Task: estimate the DFT-r2SCAN result for Zn at the Σ5 symmetric tilt grain boundary on the (310) plane with [001] tilt axis in fcc Rh (substituting for Rh 0.6 Å from the boundary plane, one solute atom per 0.91 nm²) (remark: this method missed its lab check).
Answer: segregation energy from substitutional solution in bulk rhodium (negative when the solute is bound) -0.12 eV